Computed values

VMoPd₃ (space group C2/m, no. 12) by DFT (r2SCAN) => cell volume per atom 14.8 Å³/atom
Sr₃Mn₂MoO₉ (space group P-3m1, no. 164) by r2SCAN+U => D(E_F) 0.031 per eV per atom